Simulation summary

formula, system, functional, work function [eV]
Hf2Pd2Au, "(001) film, about 10 Å thick (on the ordered crystal's own axes), with Ni for the outermost Au", HSE06, 4.10